DFT results

Q: What does rev-vdW-DF2 give for RuI/Ru(0001) (remark: this method missed its lab check; a pose with a barely broken bond is lower; some starts fell apart, so it may be short-lived)?
A: The formation energy referenced to solid Ru and gas-phase HI and H2 is -0.68 eV.

Task: estimate the RPBE//rev-vdW-DF2 result for a self-adatom on Mo(110) precovered with 8.9 C atoms nm⁻² (A = 1.12 nm²) (remark: the same calculation in rev-vdW-DF2 missed its lab check on clean surfaces; the surface itself rearranges; the layer rearranges into a lower form than its reference; may include a further rebuilding of the surface).
Answer: formation energy with solid elemental Mo as reference -0.07 eV and ΔΔE_ads vs. clean surface (positive = weaker binding) -1.06 eV